1L-SnS/1L-CdPSe3 by r²SCAN+rVV10 → interface dipole energy 0.006 eV
MnP2O7 (space group P-1) by r²SCAN+U → square root of the per-axis mean-square displacement (MSD) of Mn at 298 K 0.060 Å, square root of the per-axis mean-square displacement (MSD) of P at 298 K 0.064 Å, square root of the per-axis mean-square displacement (MSD) of O at 298 K 0.088 Å
BaZrP (space group P4/nmm) by r²SCAN+rVV10 → plasma frequency ω_p 2.04 eV, v_F,rms 3.49 ×10⁵ m/s, resistivity–mean free path product (ρλ) 44.3 ×10⁻¹⁶ Ω m², minimum unscreened plasma frequency 1.70 eV, maximum plasma frequency 2.20 eV, ρ_0λ along the best axis 40.7 ×10⁻¹⁶ Ω m²
SrCa3Zn (space group P21/m) by DFT (r2SCAN) → principal EFG component V_zz at the Sr site -2.29 ×10²¹ V/m², asymmetry parameter of the electric field gradient at Sr 0.38, Sr quadrupolar coupling magnitude 16.9 MHz, highest ν_NQR(Sr) 2.79 MHz, principal EFG component V_zz at the Zn site 2.35 ×10²¹ V/m², asymmetry parameter of the electric field gradient at Zn 0.95